Computed values

## Hf6FeGe2 (space group P31m), neutral interstitial nitrogen atom, 27-atom supercell, elemental reference states
PET-MAD-S 1.6 (machine-learned potential) results
defect formation energy: -2.84 eV

## RbTlS (space group C2/m), (110) surface, 16.8 Å film
r2SCAN results
ionization energy: 3.81 eV

## Zr2TiSnTe8 (space group P2/m)
rVV10 results
energy of formation: -0.58 eV/atom

## BaCu3O4 (space group Cmmm)
vdW-DF2 results
remark: doubtful: the moment doesn't fit the electron count, so bands are partly filled on this k-mesh
calculated gap between filled and empty levels: 0.000 eV

## Zr2ZnC (space group Cmcm)
AM05 results
remark: doubtful: it includes the strain energy of another functional's geometry
energy of formation: -0.64 eV/atom

## Zr3PbO8 (space group I-42m), neutral zirconium vacancy defect (4-fold site), 24-atom simulation cell
evGW0@r2SCAN results
calculated widest gap near the Fermi level: 1.971 eV
calculated gap between filled and empty levels: 1.971 eV

## ScZnGaAl (space group Pmmm), neutral interstitial carbon atom, 32-atom supercell, elemental reference states
r2SCAN results
defect formation energy: 0.85 eV

## Hf2SSe3 (space group P2/m), sheet, 1 layer
rVV10 results
mean electron mass: 0.34 m_e

## CuPbF6 (space group P-1)
r2SCAN0 results
calculated widest gap near the Fermi level: 2.718 eV
calculated gap between filled and empty levels: 2.718 eV
largest spin moment on one atom: 0.892 μB

## PdAl (space group P2_13)
LDA results
density of states within about 0.4 eV of the Fermi level: 0.275 states/eV per atom

## Ca3HfSn2N6 (space group C2/m)
PBEsol results
longitudinal speed of sound in a polycrystal: 6.709 km/s
transverse speed of sound in a polycrystal: 3.950 km/s
elastic Debye temperature: 554.8 K

## ordered MgAg2Sn0.5Ge0.5Se4 (space group C2)
r2SCAN-L results
remark: doubtful: it includes the strain energy of another functional's geometry
energy of formation: -0.53 eV/atom